compound; symmetry; case; theory; remark; result
trigonal Pt4S6SeTe; P3m1, #156; neutral Vac_Pt center (site 4 of 4), 36 atoms/cell; r2SCAN+rVV10; -; electronic density of states near the Fermi level (within about 0.4 eV) 0.289 states/eV per atom
tetragonal CrRuIr6; P4/mmm, #123; Ni_Ru center, on 1 of 4 sublattice sites; DFT-PBEsol; doubtful; "electronic density of states near the Fermi level (within about 0.4 eV) 0.937 states/eV per atom; spin polarization ratio near the Fermi energy 1.97 %; total spin magnetic moment of the cell 0.697 μ_B; largest on-site spin moment 1.141 μ_B"
hexagonal Lu5Tl3; P63/mcm, #193; -; GAM; -; electronic density of states near the Fermi level (within about 0.4 eV) 1.024 states/eV per atom
monoclinic Ge3BiGaTe6; Cm, #8; -; r2SCAN+rVV10; doubtful: the average over energy may be far from the value at the Fermi level itself, and can even change the other way; electronic density of states near the Fermi level (within about 0.4 eV) 0.323 states/eV per atom
orthorhombic Sc2HfPd3Ge3; Amm2, #38; neutral Ge_Sc center, 36 atoms/cell; r2SCAN+SOC; -; electronic density of states near the Fermi level (within about 0.4 eV) 0.466 states/eV per atom
rhombohedral Lu6RuO12; R-3, #148; neutral Li_i center, 38 atoms/cell; DFT-r2SCAN; -; "electronic density of states near the Fermi level (within about 0.4 eV) 0.367 states/eV per atom; spin polarization ratio near the Fermi energy 41.75 %; total spin magnetic moment of the cell 5.007 μ_B; largest on-site spin moment 1.746 μ_B"
VMoO5; P4/n; Nb substituting for Mo, 1 in 4; OFR2; -; "electronic density of states near the Fermi level (within about 0.4 eV) 0.153 states/eV per atom; spin polarization ratio near the Fermi energy 59.21 %; total spin magnetic moment of the cell 2.927 μ_B; largest on-site spin moment 0.629 μ_B"
tetragonal Mg6IrZn; I4/mmm, #139; Cu_Zn center, on 1 of 9 sublattice sites; optB88-vdW; -; electronic density of states near the Fermi level (within about 0.4 eV) 0.296 states/eV per atom
hexagonal TaNbV2N4; P-6m2, #187; Ru_Ta center, on 1 of 4 sublattice sites; r2SCAN+SOC; -; electronic density of states near the Fermi level (within about 0.4 eV) 0.342 states/eV per atom
monoclinic Sc2Rh4ZnIn; C2/m, #12; -; DFT-PBEsol; -; electronic density of states near the Fermi level (within about 0.4 eV) 0.364 states/eV per atom
monoclinic Ti2IrO5; C2/m, #12; -; vdW-DF2; -; "electronic density of states near the Fermi level (within about 0.4 eV) 0.480 states/eV per atom; spin polarization ratio near the Fermi energy 57.60 %; largest on-site spin moment 0.501 μ_B"
tetragonal SrPdRhGe2; P4/nmm, #129; neutral Ge_Pd center, 30 atoms/cell; SG4; -; electronic density of states near the Fermi level (within about 0.4 eV) 0.389 states/eV per atom
tetragonal ScAl2Si; I-4m2, #119; neutral Al_Si center, 36 atoms/cell; HSEsol; -; electronic density of states near the Fermi level (within about 0.4 eV) 0.310 states/eV per atom
tetragonal Sr2Zn4InAl3; P-4m2, #115; neutral Al_i center, 30 atoms/cell; DFT-PBEsol; -; electronic density of states near the Fermi level (within about 0.4 eV) 0.325 states/eV per atom
cubic FeCoPt6; Fm-3m, #225; -; DFT-HSE06; -; "electronic density of states near the Fermi level (within about 0.4 eV) 0.414 states/eV per atom; spin polarization ratio near the Fermi energy 12.06 %; Hill-averaged shear modulus G_H 93.50 GPa; VRH Young's modulus 247.7 GPa; C11 310.4 GPa; C12 197.6 GPa"
monoclinic Hf5TiN6; P2/m, #10; -; DFT-PBEsol; -; electronic density of states near the Fermi level (within about 0.4 eV) 0.326 states/eV per atom
HfNi2Si2; I4/mmm; -; DFT (LDA); -; electronic density of states near the Fermi level (within about 0.4 eV) 0.556 states/eV per atom
Mo2GaC MAX phase; -; Ru_Mo center, on 1 of 16 sublattice sites; DFT-HSE06; -; electronic density of states near the Fermi level (within about 0.4 eV) 0.422 states/eV per atom
V6GaN; R-3; -; DFT-PBEsol; -; electronic density of states near the Fermi level (within about 0.4 eV) 0.978 states/eV per atom
cubic MgRuRhSi; F-43m, #216; Sn_Si center, on 1 of 8 sublattice sites; DFT-PBEsol; -; electronic density of states near the Fermi level (within about 0.4 eV) 0.400 states/eV per atom
NbMoAs4; P2/m; -; DFT-r2SCAN; -; electronic density of states near the Fermi level (within about 0.4 eV) 0.337 states/eV per atom
Ru2Ni3Al3Si2; Amm2; -; DFT-PBEsol; -; "electronic density of states near the Fermi level (within about 0.4 eV) 0.332 states/eV per atom; Hill-averaged shear modulus G_H 97.28 GPa; VRH Young's modulus 252.2 GPa; highest zone-center phonon frequency of the computed cell 406.6 1/cm; Poisson's ratio ν_H in the Hill approximation 0.296; polycrystalline longitudinal sound velocity 6.853 km s⁻¹"
orthorhombic CaNbO3; -; -; DFT-HSE06; -; electronic density of states near the Fermi level (within about 0.4 eV) 0.287 states/eV per atom
cubic niobium carbide; -; -; vdW-DF3-opt2; -; electronic density of states near the Fermi level (within about 0.4 eV) 0.374 states/eV per atom
monoclinic CaMg8Al4; C2/m, #12; neutral Ca_Al center, 26 atoms/cell; DFT-r2SCAN; -; electronic density of states near the Fermi level (within about 0.4 eV) 0.390 states/eV per atom
tetragonal Ga2Al; P4/mmm, #123; neutral Ga_Al center, 54 atoms/cell; DFT (LDA); -; electronic density of states near the Fermi level (within about 0.4 eV) 0.379 states/eV per atom
Nb14PtSn; Cmmm; neutral Pt-on-Nb antisite (site 2 of 6), 32-atom cell; DFT-r2SCAN; -; electronic density of states near the Fermi level (within about 0.4 eV) 0.870 states/eV per atom
Ti2NAs; R3m; neutral As vacancy, 28-atom cell; HISS; -; electronic density of states near the Fermi level (within about 0.4 eV) 0.301 states/eV per atom
monoclinic CaPd6Cu6; C2/m, #12; neutral Vac_Pd center (site 1 of 3), 26 atoms/cell; DFT-r2SCAN; -; electronic density of states near the Fermi level (within about 0.4 eV) 0.339 states/eV per atom
tetragonal Ni8Si; I4/mmm, #139; -; DFT-PBEsol; -; "electronic density of states near the Fermi level (within about 0.4 eV) 1.359 states/eV per atom; spin polarization ratio near the Fermi energy -27.25 %; largest on-site spin moment 0.312 μ_B"
MgLa2Ir3Ge4; P-4m2; Cd substituting for Mg, 1 in 4; rev-vdW-DF2; -; electronic density of states near the Fermi level (within about 0.4 eV) 0.582 states/eV per atom
orthorhombic Hf5ZrVSb2; Amm2, #38; -; DFT-PBEsol; -; "electronic density of states near the Fermi level (within about 0.4 eV) 0.780 states/eV per atom; Hill-averaged shear modulus G_H 46.16 GPa; VRH Young's modulus 122.8 GPa; highest zone-center phonon frequency of the computed cell 280.3 1/cm; mixing energy relative to Zr6VSb2 and Hf6VSb2 in the P-62m structure 9.835 meV per atom; Poisson's ratio ν_H in the Hill approximation 0.330"